Computed values

## YMgPt2Ga4 (No. 38)
r²SCAN results
average atomic basin volume of yttrium from Bader analysis: 14.8 Å3
average atomic basin volume of magnesium from Bader analysis: 6.6 Å3
average atomic basin volume of platinum from Bader analysis: 25.9 Å3
average atomic basin volume of gallium from Bader analysis: 17.2 Å3

## C3H14F2N2O13S2U2 (P21)
r2SCAN+rVV10 results
average atomic basin volume of fluorine from Bader analysis: 13.6 Å3

## Ba3Pt7Ag2 (No. 166)
r²SCAN results
average atomic basin volume of barium from Bader analysis: 22.4 Å3
average atomic basin volume of platinum from Bader analysis: 21.1 Å3
average atomic basin volume of silver from Bader analysis: 17.1 Å3

## Sc3ZrSb4 (Cmmm)
r2SCAN+rVV10 results
average atomic basin volume of scandium from Bader analysis: 12.2 Å3
average atomic basin volume of zirconium from Bader analysis: 16.2 Å3
average atomic basin volume of antimony from Bader analysis: 36.7 Å3

## C2H2N8O3Pb (No. 15)
r2SCAN+rVV10 results
average atomic basin volume of lead from Bader analysis: 20.7 Å3
average atomic basin volume of carbon from Bader analysis: 6.9 Å3
average atomic basin volume of oxygen from Bader analysis: 14.3 Å3
average atomic basin volume of nitrogen from Bader analysis: 10.7 Å3
average atomic basin volume of hydrogen from Bader analysis: 1.9 Å3

## ScZr2Co (No. 62)
r²SCAN results
average atomic basin volume of scandium from Bader analysis: 13.1 Å3
average atomic basin volume of zirconium from Bader analysis: 22.0 Å3
average atomic basin volume of cobalt from Bader analysis: 23.8 Å3

## HfNbRu2 (P4/mmm)
r²SCAN results
average atomic basin volume of hafnium from Bader analysis: 12.6 Å3
average atomic basin volume of niobium from Bader analysis: 13.6 Å3
average atomic basin volume of ruthenium from Bader analysis: 19.4 Å3

## Ti8N5 (No. 115)
r²SCAN results
average atomic basin volume of titanium from Bader analysis: 11.5 Å3
average atomic basin volume of nitrogen from Bader analysis: 11.6 Å3

## RhIr4Al5 (No. 123)
r²SCAN results
average atomic basin volume of rhodium from Bader analysis: 20.9 Å3
average atomic basin volume of iridium from Bader analysis: 22.8 Å3
average atomic basin volume of aluminum from Bader analysis: 4.3 Å3

## La2Rh3IrAs4 (No. 115)
r²SCAN results
average atomic basin volume of lanthanum from Bader analysis: 20.5 Å3
average atomic basin volume of rhodium from Bader analysis: 18.1 Å3
average atomic basin volume of iridium from Bader analysis: 21.0 Å3
average atomic basin volume of arsenic from Bader analysis: 17.4 Å3

## Y2Ru2In (No. 71)
r²SCAN results
average atomic basin volume of yttrium from Bader analysis: 16.0 Å3
average atomic basin volume of ruthenium from Bader analysis: 25.9 Å3
average atomic basin volume of indium from Bader analysis: 23.4 Å3

## TaNb2B6 (No. 191)
r²SCAN results
average atomic basin volume of tantalum from Bader analysis: 11.3 Å3
average atomic basin volume of niobium from Bader analysis: 11.4 Å3
average atomic basin volume of boron from Bader analysis: 8.1 Å3

## Sr6CeO8 (No. 225)
r²SCAN results
average atomic basin volume of strontium from Bader analysis: 17.7 Å3
average atomic basin volume of cerium from Bader analysis: 15.4 Å3
average atomic basin volume of oxygen from Bader analysis: 18.4 Å3

## Sr4InN (Cmcm)
r2SCAN+rVV10 results
average atomic basin volume of strontium from Bader analysis: 25.2 Å3
average atomic basin volume of indium from Bader analysis: 73.5 Å3
average atomic basin volume of nitrogen from Bader analysis: 21.9 Å3

## Ca3Co4Ge4 (I-43m)
r²SCAN results
average atomic basin volume of calcium from Bader analysis: 13.7 Å3
average atomic basin volume of cobalt from Bader analysis: 14.7 Å3
average atomic basin volume of germanium from Bader analysis: 23.1 Å3

## C5H8N2O4S (No. 14)
r2SCAN+rVV10 results
average atomic basin volume of carbon from Bader analysis: 10.0 Å3
average atomic basin volume of hydrogen from Bader analysis: 4.3 Å3
average atomic basin volume of oxygen from Bader analysis: 16.5 Å3
average atomic basin volume of nitrogen from Bader analysis: 15.0 Å3
average atomic basin volume of sulfur from Bader analysis: 3.6 Å3

## La5Cu2Au3Al15 (No. 107)
r²SCAN results
average atomic basin volume of lanthanum from Bader analysis: 22.8 Å3
average atomic basin volume of copper from Bader analysis: 25.9 Å3
average atomic basin volume of gold from Bader analysis: 35.4 Å3
average atomic basin volume of aluminum from Bader analysis: 15.8 Å3

## Y4BiSeS2 (P2/m)
r²SCAN results
average atomic basin volume of yttrium from Bader analysis: 16.2 Å3
average atomic basin volume of bismuth from Bader analysis: 40.2 Å3
average atomic basin volume of selenium from Bader analysis: 32.8 Å3
average atomic basin volume of sulfur from Bader analysis: 28.4 Å3

## MgCoNi (No. 38)
r²SCAN results
average atomic basin volume of magnesium from Bader analysis: 5.6 Å3
average atomic basin volume of cobalt from Bader analysis: 16.4 Å3
average atomic basin volume of nickel from Bader analysis: 17.1 Å3

## Sr8SbP4 (No. 12)
r2SCAN+rVV10 results
average atomic basin volume of strontium from Bader analysis: 28.9 Å3
average atomic basin volume of antimony from Bader analysis: 87.7 Å3
average atomic basin volume of phosphorus from Bader analysis: 52.8 Å3

## AgMnCl5 (No. 9)
r2SCAN+U+rVV10 results
average atomic basin volume of silver from Bader analysis: 17.4 Å3
average atomic basin volume of manganese from Bader analysis: 9.8 Å3
average atomic basin volume of chlorine from Bader analysis: 27.3 Å3

## Sc2CO (No. 59)
r²SCAN results
average atomic basin volume of scandium from Bader analysis: 9.2 Å3
average atomic basin volume of carbon from Bader analysis: 16.2 Å3
average atomic basin volume of oxygen from Bader analysis: 13.3 Å3

## Ag9ZnIn2 (No. 123)
r²SCAN results
average atomic basin volume of silver from Bader analysis: 18.0 Å3
average atomic basin volume of zinc from Bader analysis: 14.0 Å3
average atomic basin volume of indium from Bader analysis: 18.3 Å3

## Sr6CuAg2 (No. 12)
r²SCAN results
average atomic basin volume of strontium from Bader analysis: 32.2 Å3
average atomic basin volume of copper from Bader analysis: 48.2 Å3
average atomic basin volume of silver from Bader analysis: 56.9 Å3

## HfIrAl2 (No. 63)
r²SCAN results
average atomic basin volume of hafnium from Bader analysis: 14.8 Å3
average atomic basin volume of iridium from Bader analysis: 33.4 Å3
average atomic basin volume of aluminum from Bader analysis: 9.4 Å3

## K2CuPdF6 (No. 139)
r2SCAN+U results
average atomic basin volume of potassium from Bader analysis: 18.8 Å3
average atomic basin volume of copper from Bader analysis: 8.6 Å3
average atomic basin volume of palladium from Bader analysis: 13.9 Å3
average atomic basin volume of fluorine from Bader analysis: 13.9 Å3

## Ho3PON4 (No. 140)
r²SCAN results
average atomic basin volume of holmium from Bader analysis: 12.6 Å3
average atomic basin volume of phosphorus from Bader analysis: 3.4 Å3
average atomic basin volume of oxygen from Bader analysis: 11.3 Å3
average atomic basin volume of nitrogen from Bader analysis: 13.0 Å3

## Pd4SnTe (No. 63)
r²SCAN results
average atomic basin volume of palladium from Bader analysis: 17.3 Å3
average atomic basin volume of tin from Bader analysis: 15.9 Å3
average atomic basin volume of tellurium from Bader analysis: 22.1 Å3

## Ac2NiScO6 (C2/m)
r2SCAN+U results
average atomic basin volume of nickel from Bader analysis: 7.4 Å3
average atomic basin volume of scandium from Bader analysis: 7.8 Å3
average atomic basin volume of actinium from Bader analysis: 20.2 Å3
average atomic basin volume of oxygen from Bader analysis: 12.2 Å3

## MgHf2Mo (P4/mmm)
r²SCAN results
average atomic basin volume of magnesium from Bader analysis: 8.8 Å3
average atomic basin volume of hafnium from Bader analysis: 22.8 Å3
average atomic basin volume of molybdenum from Bader analysis: 25.9 Å3

## Sb3Te (No. 25)
r2SCAN+rVV10 results
average atomic basin volume of antimony from Bader analysis: 29.7 Å3
average atomic basin volume of tellurium from Bader analysis: 32.3 Å3

## LaNiGe2 (No. 65)
r²SCAN results
average atomic basin volume of lanthanum from Bader analysis: 21.7 Å3
average atomic basin volume of nickel from Bader analysis: 13.9 Å3
average atomic basin volume of germanium from Bader analysis: 21.1 Å3